* (C2H5)C5H5(a) → (C2H5)C5H4(a) + H(a) on cobalt (0001), EtCpH: 1-ethylcyclopentadiene: rev-vdW-DF2 (remark: not checked against measurements) reaction energy relative to isolated adsorbed species, without coadsorbate interactions -0.60 eV